Computed values

We ran GGA-PBEsol on the (11-20) rhombohedral InNiO3 surface (R3c, no. 161) (slab thickness = 10.4 Å) and found that its magnetic moment is 0.20 μB per atom.
When monoclinic V2CdCl6 (C2/m, no. 12) is calculated with rVV10 (remark: not the ground state), the magnetic moment is 0.67 μB per atom.
We ran GGA-PBEsol on the (100) monoclinic Fe5Co4Ge surface (C2/m, no. 12) (slab thickness = 11.5 Å) and found that its magnetic moment is 1.84 μB per atom.
When Mn6GeGa (Amm2) is calculated with GGA-PBEsol, the magnetic moment is 1.20 μB per atom.
We ran GGA-PBEsol on the (10-11) trigonal Ce2O2S surface (P-3m1, no. 164) (slab thickness = 12.1 Å) and found that its magnetic moment is 0.40 μB per atom.
When a (101) film of Rh5Al (~11 Å slab cut parallel to {331} of the cubic parent structure, with Co occupying the outermost Rh sites) is calculated with HSE06, the magnetic moment is 0.54 μB per atom.
We ran MS-B86bl on the (100) surface of WFePt2 (I4/mmm) (7.5 Å film) and found that its magnetic moment is 0.60 μB per atom.
When the (10-10) surface of La2RuCo3 (P63/mmc) (4.4 Å film) is calculated with HSE06, the magnetic moment is 0.95 μB per atom.